Crystal	Space group	System	lab value	Functional	Remark	Result
Bi2TeSe	P3m1	under uniaxial strain of -4.5% in the [1-100] direction	-	PBE+D3(BJ)	-	mean transverse strain 1.682 %
hexagonal K3Sb	-	-	band gap = 1.1 eV (hexagonal, n-type photocathode)	HSE06	-	calculated smallest direct gap 0.947 eV
HfNbO4	I-4m2	-	-	PBE	-	density of states within about 0.2 eV of the Fermi level 0.750 states/eV per atom
GeBiSbTe4	I-4m2	-	-	PET-OMAD-S (machine-learned potential)	without LO-TO splitting	highest zone-center phonon frequency 121 cm-1
sphalerite ZnTe	-	-	band gap = 2.26 eV (bulk)	HSE06	-	calculated band gap 1.7 eV
NiPtSi2	Pmn2_1	(010) plane strained biaxially by +1.5%	-	PBEsol	-	calculated band gap 0.0 eV
MoVTi2N4	Cm	-	-	LDA	-	density of states within about 0.2 eV of the Fermi level 0.485 states/eV per atom
Mg3SeTe2	Imm2	(010) in-plane biaxial strain of +2.25%, no out-of-plane cell relaxation	-	LDA	-	lowest optical phonon at the zone centre (negative if imaginary) 53.91 cm⁻¹